DFT results

Q: What does r²SCAN on r²SCAN+rVV10 geometries give for a surface O atom (bonded to Si, and to W of the adsorbate; 0.8 Å below the adsorbate-free surface's top heavy atom) beside reacted WF6 (split into F5W (on O) and F (on Si)) on dried amorphous SiO2 substrate with exposed, strained silicon sites and 1.4 × 10¹⁴ free OH groups per cm² (coverage 0.69 per nm²) (remark: one small patch, and a learned potential made the glass; the surface is metastable, as it has a lower form; other products may be lower)?
A: The Q_Bader of O (ground state) is -1.26 e and the q_Bader(O) with the core hole (hole charge included) is -0.77 e.

Task: estimate the r²SCAN on r²SCAN+rVV10 geometries result for a surface O atom (bonded to H and 2 Al, and to Ru of the adsorbate; donating 2 H bonds to O; 0.1 Å above the adsorbate-free surface's top heavy atom) beside the adsorbed product of the step Ru(dmbd)(CO)3 → Ru(dmbd)(CO)2* + CO (dmbd = 2,3-dimethylbutadiene) on hydroxylated (0001) surface of α-Al2O3 with a bridging OH density of 15.3 nm⁻² (coverage 0.73 per nm²) (remark: the product may have lower forms).
Answer: Q_Bader of O (ground state) -1.44 e and q_Bader(O) with the core hole (hole charge included) -0.92 e